Q: What does PBEsol give for the (100) PdFeP surface [P4/nmm, no. 129] (t_film = 5.4 Å)?
A: The WF is 4.9 eV.

Q: What does PBEsol+SOC give for the (100) uranium dibismuthide surface [P4/nmm, no. 129] (t_film = 11.0 Å) (remark: not the ground state; doubtful: the cells may differ in a second way, such as a distortion that only some of them made, so their differences needn't come from the stated change)?
A: The WF is 3.9 eV.